{"compound": "an O vacancy near the interface of SiO2 on the polar faces of 4H-SiC (model 3)", "system": "0.6 Å into the amorphous SiO2 from interface 2, the C face, (000-1), of 4H-SiC against SiO2, at a site bonded to 1 C + 1 Si", "method": "HSE", "remark": "one site in one model", "total spin magnetisation in charge state +1 [Bohr magnetons]": 1, "smallest C-Si spacing across the vacancy for defect charge +1 [Å]": 3.75, "largest atomic Hirshfeld spin population, on C, charge state +1 [Bohr magnetons]": 0.60}
{"compound": "a regular As-As bond with added N near the interface of Al2O3 on As-terminated In0.5Ga0.5As(001)", "system": "1.2 Å into the In0.5Ga0.5As from interface 1, the upper As-terminated (001) face of In0.5Ga0.5As against Al2O3", "method": "HSE", "remark": "one site in one model", "total spin magnetisation in charge state -1 [Bohr magnetons]": 0.00, "nearest-neighbour distance of the N atom (N–As), q = -1 [Å]": 1.744, "IAO-based partial atomic charge on N at total charge -1 [e]": -1.01}